Crystal & Space group & Case & Theory & Remark & Result \\
\hline
AgInSeTe & R3m & - & PBEsol & - & bulk modulus B 48 GPa \\
Zn3GaAl12 & P4/mmm & neutral Zn monovacancy (site 1 of 2), 32-atom cell, from the pure elements & PET-OMat-S (machine-learned potential) & - & formation energy E_f 0.53 eV \\
Rb2ReFCl5 & I4mm & - & r²SCAN+rVV10 & - & largest local magnetic moment (spin contribution) 1.623 μ_B \\
Ni3Al2 & Fdd2 & (100) surface, 6.3 Å film & LDA & doubtful: it includes the strain energy of another functional's geometry & surface energy 2.27 J m⁻² \\
CaSiN2 (110) & I-42d & 5.5 Å film & PBEsol & - & surface energy 1.59 J m⁻² \\
Pt4CuSe8 & R-3m & P-on-Se substitution (3-fold site), 1 in 16 & vdW-DF3-opt1 & - & DOS within ~0.4 eV of EF 0.299 states/eV per atom \\
Y3ScO6 & Cmc21 & neutral Sc monovacancy, 40-atom cell & r²SCAN & - & mean outward relaxation of the nearest neighbours around the defect 0.193 Å; largest host-atom relaxation distance 0.489 Å \\
ordered CdS0.875Se0.125 & P3m1 & neutral S monovacancy (site 5 of 7), 48-atom cell & r²SCAN & - & calculated largest eigenvalue gap in the neighborhood of the Fermi level 1.399 eV; calculated energy gap between occupied and unoccupied states 1.399 eV \\
V2Fe & P-3m1 & - & LDA & - & DOS within ~0.2 eV of EF 0.633 states/eV per atom \\
SnHgS2 & P-3m1 & (11-20) surface, 3.6 Å film & HSE06 & - & calculated electronic band gap 2.50 eV \\
NaBi2TaO6 & R3 & W-on-Ta substitution, 1 in 4 & PBEsol & doubtful: differences from other cells or methods may come from unequal k-meshes, smearings or other settings & largest local magnetic moment (spin contribution) 0.330 μ_B \\
Zr2O & Pnnm & - & optB88-vdW & - & DOS within ~0.4 eV of EF 0.518 states/eV per atom \\
LaSe2 & P21/c & Bi-on-Se substitution (next to 1 Se), 1 in 16 & SevenNet-0 (machine-learned potential) & doubtful & ΔE_sub 1.16 eV \\
IrIn2BiO8 & Cmmm & - & HSE06 & not the ground state & lattice parameter a 6.703 Å; unit cell dimension b 6.909 Å; unit-cell edge length c 6.486 Å; density ρ 8.389 g/cc; ⟨dNN⟩ 1.996 Å; minimum distance between any two atoms 1.904 Å \\
ordered WSe1.5Te0.5 & P3m1 & neutral Se monovacancy (site 3 of 6), 36-atom cell, from the pure elements & SevenNet-0 (machine-learned potential) & doubtful: it includes the strain energy of another functional's geometry & formation energy E_f 2.88 eV \\
FeSn2 & Fmmm & Be-on-Sn substitution (site 1 of 2), 1 in 24 & r²SCAN+rVV10 & - & DOS within ~0.4 eV of EF 0.411 states/eV per atom; spin polarisation of the electronic states near the Fermi level -0.09 %; total magnetization of the cell 0.278 μ_B; largest local magnetic moment (spin contribution) 2.535 μ_B \\